{"formula": "a-InGaZnO4 at a low density of 5.53 g/cm³", "case": "Zn atom (bonded to 4 O; 3.85 Å from the defect) at interstitial H (charge +1; as a hydroxyl; nearest metals In at 2.6 Å, In at 2.6 Å, Ga at 2.8 Å, Zn at 3.1 Å and In at 3.1 Å)", "xc": "DFT-r2SCAN", "remark": "not checked against measurements; a learned potential made the glass; includes a lasting rearrangement of the glass; without the cell's charged background, about 0.2 eV higher per unit of positive charge; with the core hole its sign may differ", "initial-state chemical shift of the Zn 1s binding energy from its mean in the defect-free film [eV]": -0.34, "Zn 1s binding energy shift in the initial-state approximation, relative to the same atom without the defect [eV]": -0.03}